tetragonal Al2AsP (I-42d, tetragonal) by r2SCAN => highest linear electro-optical (Pockels) coefficient 1.03 pm/V, maximum n³r 22.5 pm/V, maximum electro-optic figure of merit n³r/ε (ε along the field) 2.28 pm/V
tetragonal Mg2SeS (I-42d, tetragonal) by r2SCAN => highest linear electro-optical (Pockels) coefficient 0.11 pm/V, maximum n³r 0.86 pm/V, maximum electro-optic figure of merit n³r/ε (ε along the field) 0.13 pm/V